Task: estimate the r2SCAN meta-GGA result for a Vac_Ta^× center in rhombohedral Ta2PtAl3 (R-3m, No. 166) (cell size N_atoms = 24).
Answer: average outward displacement of the defect's nearest neighbors 0.013 Å and largest host-atom relaxation distance 0.067 Å

Task: estimate the HSE06 hybrid DFT result for an Y_Al^× center in hexagonal YCu3Al2 (P6/mmm, No. 191) (cell size N_atoms = 54).
Answer: mean density of states in a window of roughly ±0.4 eV centred on EF 0.348 states/eV per atom

Task: estimate the DFT (PBEsol) result for a (110)-oriented triclinic La6CN2 surface (P-1, No. 2) (slab thickness = 9.2 Å).
Answer: mean density of states in a window of roughly ±0.2 eV centred on EF 0.975 states/eV per atom

Task: estimate the DFT (PBEsol) result for a (110)-oriented tetragonal Rh8Al surface (I4/mmm, No. 139) (slab thickness = 5.7 Å).
Answer: specific surface energy 2.60 J/m²